Simulation summary

| formula | symmetry | theory | result |
|---|---|---|---|
| Ti₃Ta₂NbW₃Al₃ | Imm2, no. 44 | SevenNet-0 (machine-learned potential) | shear modulus (Hill average) 17.38 GPa; Young's modulus (Hill average) 50.31 GPa; highest zone-centre vibration of the computed cell 263.4 cm⁻¹; energy of mixing from TiNbWAl and TiTaWAl in the F-43m structure -1.926 meV/atom; Poisson's ratio (Hill average) 0.447; longitudinal speed of sound in a polycrystal 4.191 km/s |
| CaMg₃H₄As₄ | P2, no. 3 | MACE-MPA-0 (machine-learned potential) | shear modulus (Hill average) 15.37 GPa; Young's modulus (Hill average) 39.67 GPa; Poisson's ratio (Hill average) 0.290; longitudinal speed of sound in a polycrystal 4.136 km/s; transverse speed of sound in a polycrystal 2.247 km/s; elastic Debye temperature 280.0 K |
| ordered Mg₀.₄Cd₀.₂Zn₀.₄Se | Imm2, no. 44 | PET-OMat-S (machine-learned potential) | shear modulus (Hill average) 19.49 GPa; Young's modulus (Hill average) 51.56 GPa; Poisson's ratio (Hill average) 0.323; longitudinal speed of sound in a polycrystal 4.133 km/s; transverse speed of sound in a polycrystal 2.114 km/s; elastic Debye temperature 237.6 K |
| InGa5Sb6 | P3m1 | PBEsol | shear modulus (Hill average) 27.03 GPa; Young's modulus (Hill average) 68.57 GPa; elastic constant C11 88.52 GPa; elastic constant C12 31.01 GPa; elastic constant C13 27.41 GPa; elastic constant C33 95.26 GPa |
| Sn2GeSi5 | Cmm2 | PET-OMAD-S (machine-learned potential) | shear modulus (Hill average) 33.93 GPa; Young's modulus (Hill average) 87.47 GPa; Poisson's ratio (Hill average) 0.289; Vickers hardness (empirical estimate) 5.124 GPa; longitudinal speed of sound in a polycrystal 5.362 km/s; transverse speed of sound in a polycrystal 2.922 km/s |
| ordered Mg₀.₅Zn₀.₅SiO₃ | I222, no. 23 | SevenNet-0 (machine-learned potential) | shear modulus (Hill average) 31.75 GPa; Young's modulus (Hill average) 87.58 GPa; highest zone-centre vibration of the computed cell 1074 cm⁻¹; energy of mixing from ZnSiO3 and MgSiO3 in the Ibam structure -1.570 meV/atom; Poisson's ratio (Hill average) 0.379; longitudinal speed of sound in a polycrystal 7.652 km/s |
| ordered Ta₀.₅Nb₀.₅Mo₂ | P-3m1, no. 164 | PET-OMat-S (machine-learned potential) | shear modulus (Hill average) 84.48 GPa; Young's modulus (Hill average) 225.6 GPa; elastic constant C11 339.2 GPa; elastic constant C12 169.7 GPa; elastic constant C13 183.6 GPa; elastic constant C33 305.5 GPa |
| YScN₂ | C2/m, no. 12 | SevenNet-0 (machine-learned potential) | shear modulus (Hill average) 100.0 GPa; Young's modulus (Hill average) 254.2 GPa; Poisson's ratio (Hill average) 0.271; longitudinal speed of sound in a polycrystal 7.919 km/s; transverse speed of sound in a polycrystal 4.438 km/s; elastic Debye temperature 621.7 K |